Simulation summary

crystal  symmetry  system  theory  result
Ni2Te  Cmcm  +1% biaxial strain in the (010) plane  PBEsol+DMFT  largest paramagnetic-state d-shell local moment at long times 0.168 μ_B; instantaneous d-shell moment (maximum over sites) 1.012 μ_B; quasiparticle mass enhancement factor m*/mb 1.585
Cs2LiMoF6  Fm-3m  -  PBEsol+DMFT  largest paramagnetic-state d-shell local moment at long times 2.866 μ_B; instantaneous d-shell moment (maximum over sites) 2.960 μ_B
Ba2CuO3  Immm  +1% uniaxial strain along [001]  PBEsol+DMFT  largest paramagnetic-state d-shell local moment at long times 0.053 μ_B; instantaneous d-shell moment (maximum over sites) 0.689 μ_B; quasiparticle mass enhancement factor m*/mb 1.202
nickel(II) perrhenate (NiRe2O8)  P-3m1  +3% biaxial strain in the (0001) plane, other dimensions held  PBEsol+DMFT  largest paramagnetic-state d-shell local moment at long times 1.841 μ_B; instantaneous d-shell moment (maximum over sites) 1.895 μ_B